## gas-phase dissociation BMeBr2 → BBr2 + CH3
CCSD(T)//ωB97X-D3(BJ) results
remark: not checked against measurements
bond strength (BDE, 0 K): 4.43 eV

## the gas-phase dissociation SnCl3(NCO) → SnCl3 + NCO
r²SCAN-D4//ωB97X-D3(BJ) results
remark: not checked against measurements
bond strength (BDE, 0 K): 3.29 eV

## reaction HCOF(g) → FCO(g) + H(g)
CCSD(T)//ωB97X-D3(BJ) results
remark: not checked against measurements
bond strength (BDE, 0 K): 4.30 eV

## gas-phase dissociation Me2SO → CH3SO + CH3, parent molecule: dimethyl sulfoxide
B2GP-PLYP-D3(BJ)//ωB97X-D3(BJ) results
remark: not checked against measurements
bond strength (BDE, 0 K): 2.16 eV